Calculated properties

At the r2SCAN level, La2ZrZn (P4mm, no. 99) shows a states at the Fermi level per eV per atom of its element (La 5d) of 0.94, a states at the Fermi level per eV per atom of its element (La 4f) of 0.12, a states at the Fermi level per eV per atom of its element (Zr 4d) of 0.93 and a states at the Fermi level per eV per atom of its element (Zn 3d) of 0.013.

At the r2SCAN level, WNi4Cu (C2/m) shows a states at the Fermi level per eV per atom of its element (W 5d) of 0.99, a states at the Fermi level per eV per atom of its element (Ni 3d) of 0.79 and a states at the Fermi level per eV per atom of its element (Cu 3d) of 0.24.

At the r2SCAN level, LaMgSn (P4/nmm, no. 129) shows a states at the Fermi level per eV per atom of its element (La 5d) of 0.75, a states at the Fermi level per eV per atom of its element (La 4f) of 0.051, a states at the Fermi level per eV per atom of its element (Sn 5s) of 0.019 and a states at the Fermi level per eV per atom of its element (Sn 5p) of 0.056.

At the r2SCAN level, La4Ga2N (I4/mmm, no. 139) shows a states at the Fermi level per eV per atom of its element (La 5d) of 0.54, a states at the Fermi level per eV per atom of its element (La 4f) of 0.072, a states at the Fermi level per eV per atom of its element (Ga 4s) of 0.008, a states at the Fermi level per eV per atom of its element (Ga 4p) of 0.76 and a states at the Fermi level per eV per atom of its element (N 2p) of 0.034.

According to r2SCAN, NaTl (sodium thallide) (Cmcm, no. 63) has a states at the Fermi level per eV per atom of its element (Tl 6s) of 0.070 and a states at the Fermi level per eV per atom of its element (Tl 6p) of 0.81.

At the r2SCAN level, Zr2Cu2SnSiAs2 (P-4m2, no. 115) shows a states at the Fermi level per eV per atom of its element (As 4p) of 0.077.

At the r2SCAN level, MgGa6Al3 (P21/m) shows a states at the Fermi level per eV per atom of its element (Ga 4s) of 0.12, a states at the Fermi level per eV per atom of its element (Ga 4p) of 0.28 and a states at the Fermi level per eV per atom of its element (Al 3p) of 0.23.

According to r2SCAN, Sc2RuAl4Ge2 (I4/mmm, no. 139) has a states at the Fermi level per eV per atom of its element (Sc 3d) of 0.73, a states at the Fermi level per eV per atom of its element (Ru 4d) of 0.40, a states at the Fermi level per eV per atom of its element (Al 3p) of 0.29, a states at the Fermi level per eV per atom of its element (Ge 4s) of 0.007 and a states at the Fermi level per eV per atom of its element (Ge 4p) of 0.19.

According to r2SCAN+rVV10, La4SbTe3 (I4/mmm) has a states at the Fermi level per eV per atom of its element (La 5d) of 0.79, a states at the Fermi level per eV per atom of its element (La 4f) of 0.18, a states at the Fermi level per eV per atom of its element (Sb 5s) of 0.004, a states at the Fermi level per eV per atom of its element (Sb 5p) of 0.10, a states at the Fermi level per eV per atom of its element (Te 5s) of 0.003 and a states at the Fermi level per eV per atom of its element (Te 5p) of 0.061.

According to r2SCAN, Cr2Rh2N (R-3m, no. 166) has a states at the Fermi level per eV per atom of its element (Cr 3d) of 0.69, a states at the Fermi level per eV per atom of its element (Rh 4d) of 0.91 and a states at the Fermi level per eV per atom of its element (N 2p) of 0.12.

According to r2SCAN, La3Ag3In (C2/m) has a states at the Fermi level per eV per atom of its element (La 5d) of 1.41, a states at the Fermi level per eV per atom of its element (La 4f) of 0.14, a states at the Fermi level per eV per atom of its element (Ag 4d) of 0.062, a states at the Fermi level per eV per atom of its element (In 5s) of 0.049 and a states at the Fermi level per eV per atom of its element (In 5p) of 1.11.

At the r2SCAN level, Ca2Au4Ga3Sb (P-4m2, no. 115) shows a states at the Fermi level per eV per atom of its element (Ca 3d) of 0.40, a states at the Fermi level per eV per atom of its element (Au 5d) of 0.12, a states at the Fermi level per eV per atom of its element (Ga 4s) of 0.11, a states at the Fermi level per eV per atom of its element (Ga 4p) of 0.55, a states at the Fermi level per eV per atom of its element (Sb 5s) of 0.097 and a states at the Fermi level per eV per atom of its element (Sb 5p) of 0.41.